an O vacancy near the interface of amorphous HfO2 on amorphous SiO2 (model 2), 1.0 Å into the amorphous HfO2 from interface 1 by DFT-r2SCAN (remark: one site in one model; a lower structure may be missing; the same calculation in HSE06 missed its lab check) => (+2/+1) charge transition level above the VBM of amorphous HfO2 2.92 eV
Al(C2H5)3 on C2H5-covered, Al-terminated Al3Ta(110) (C2H5 coverage 5.0 nm⁻²), 1.4 nm² cell by rev-vdW-DF2 (remark: this method missed its lab check on clean surfaces; it may split as it lands) => adsorption energy (negative values indicate binding) -0.57 eV
amorphous Ga-Zn oxide (Ga:Zn = 1:2), O atom (neighbours Ga at 1.81 Å (which has 4 O), Zn at 1.90 Å (4 O), Zn at 1.95 Å (5 O)), defect-free, quenched sample 2, 1 eV broadening, energy scale calibrated to ZnO's measured peak by r²SCAN with a full core hole (remark: such values missed their lab check; a learned potential made the glass) => photon energy at which the O K-edge absorption cross section first reaches 0.25 Mb 532.24 eV, O K-edge XAS intensity-weighted average energy (IWAE, 528–548 eV) 538.57 eV, 1st peak energy in O K-XANES (of 2 peaks) 534.6 eV, absorption peak position E_peak at the O K edge (peak 2 of 2) 537.4 eV
an O vacancy near the interface of Al2O3/SiO2 on Si(001), 1.4 Å into the amorphous SiO2 from interface 4, the lower (001) face of Si against SiO2, at a site bonded to 2 Si by TASK (remark: one site in one model; the same calculation in HSE06 missed its lab check) => U_eff (q = 0) 3.06 eV
Si diffusion along the coincidence interface of Rh(111) with Si-terminated 3C-SiC(111), matched at 4:3 surface cells, rotated by 30°, SiC strained by 0.7% and 0.7% by DFT-r2SCAN (remark: this method missed its lab check; an idealized interface) => E(substitutional Si) − E(most stable Si state there) 0.00 eV, energy of substitutional Si paired with an Rh-site vacancy, relative to the lowest-energy Si state there 1.35 eV, relative energy of the Si interstitial or interstitialcy, referenced to the most stable Si state there 2.06 eV
monoclinic Ga2O3, Ca_{Ga} center, charge 0, spin 1/2, on the Ga site with 6 O at a mean 2.00 Å, about C1 symmetry, nucleus: Ga with 6 O at 1.94 to 2.07 Å, 2.07 Å from the atom with the most spin by r²SCAN on HSE06 geometries (remark: the isotropic part lacks core polarization; in a test radical the isotropic part was over 25% off the all-electron value) => gallium-69 contact hyperfine constant -44.3 MHz, ⁶⁹Ga anisotropic hyperfine parameter b (A∥ = a + 2b) -0.54 MHz
Sb at the Σ13 (510)[001] symmetric tilt grain boundary in bcc Mo, one solute atom per 0.76 nm² by RPBE (remark: the same calculation in r2SCAN missed its lab check) => segregation energy at the preferred site with respect to the substitutional position in bulk Mo (negative = exothermic) -1.10 eV
dissociation of adsorbed SiH3CH3 into adsorbed SiH2CH3 and H on Br-covered, Si-terminated tetragonal WSi2(112) (6.4 Br nm⁻²), 1.24 nm² cell by harmonic transition-state theory on rev-vdW-DF2 (remark: this method missed its lab check on clean surfaces' barriers; the layer has a lower arrangement that the search missed; the surface itself rearranges) => log10 of the unblocked reaction probability per gas-surface encounter at 300 °C (no blocking by the layer) -9.7
interstitial H in amorphous In2O3 (in cells of 150 atoms) by HISS (remark: a learned potential made the glass; not checked against measurements; some of its traps are shallow in r2SCAN, and may ionise in a larger cell) => σ[E(OH + 2 adjacent trapped e⁻) − E(hydride)] across sites for q = -1 0.60 eV
Si3H8 adsorbed on Si-terminated Mo3Si(110) precovered with 5.9 I per nm², 1.35 nm² cell by rev-vdW-DF2 (remark: this method missed its lab check on clean surfaces; it may split as it lands; it binds differently on the clean surface) => adsorption energy relative to that on the clean surface (positive = destabilized) 1.79 eV
amorphous InGaZnO4 with a surface OH density of 6.9 nm⁻², band of the C-C stretch of CH3 bonded to C (one mode per cell) at the reacting site before the step O-H* + O-ZnEt* → (O)2Zn* + C2H6 (earlier: ZnEt2 binds at O-H and loses Et as C2H6), 1.2 nm² cell by rev-vdW-DF2 (remark: one small patch, and a learned potential made the glass) => mean length of the bonds involved in the stretch 1.533 angstrom
third intermediate in the aqueous cleavage of the Si-N bond of Si(CH3)(NH2)2-NHSiH3 (a cluster model of SiCN) by F⁻ with NH4⁺, 3 further explicit waters, etchant at 1 mol/L, its parts already together, associative path; at this point: adduct by ωB97M-V/SMD//B3LYP-D4 => bond order (Wiberg) of the Si–N linkage to the departing fragment 0.31, intrinsic atomic orbital partial charge on the central silicon atom 1.72 e, partial charge on the leaving nitrogen from intrinsic atomic orbital analysis -0.96 e, WBI of the newly formed Si–F bond 0.49
single C atom adsorbed on Zn(0001) by RPBE (remark: the same calculation in r2SCAN+rVV10 missed its lab check on barriers; the adatom is partly embedded, or the surface buckles under it) => minimum activation energy for surface diffusion by hopping 0.457 eV
IrF6* ⟶ IrF5* + F* on a 7.6 nm⁻² Cl-precovered, Si-terminated IrSi(011) surface (b < a < c), 1.57 nm² cell by harmonic transition-state theory on r²SCAN+rVV10//rev-vdW-DF2 (remark: the same calculation in rev-vdW-DF2 missed its lab check on clean surfaces' barriers; the barrier may be too high, as the path starts above the reactants' lowest state; the layer rearranges into a higher form than its reference, and a lower one may exist; any barrier to entering the layer is left out; the saddle is mainly another motion than the bond's breaking; may be too fast, as any rise to the separated fragments isn't counted) => log10 of the unblocked reaction probability per gas-surface encounter at 300 °C (no blocking by the layer) 0.0
bare Al(111), ordered monolayer of the carboxylic acid C8H8O2 (R-COOH → RCOO* + ½ H2, R = benzyl), 3.63 molecules per nm², 1 per cell by BEEF-vdW on rev-vdW-DF2 geometries (remark: this kind of calculation missed its lab check; such changes were mostly too negative; a thicker slab binds a little more weakly) => WF shift vs. uncoated substrate -1.22 eV
gaseous YH(NMe2)2, name: bis(dimethylamido)hydridoyttrium by binary-encounter-Bethe (BEB) theory on G0W0 levels//ωB97X-D3(BJ) (remark: not checked against measurements) => total electron impact ionisation cross-section at 10 eV 1.03 Å², total electron impact ionisation cross-section at 12 eV 2.55 Å², total electron impact ionisation cross-section at 15 eV 5.13 Å², total electron impact ionisation cross-section at 20 eV 10.3 Å², total electron impact ionisation cross-section at 30 eV 17.2 Å², total electron impact ionisation cross-section at 50 eV 22.5 Å²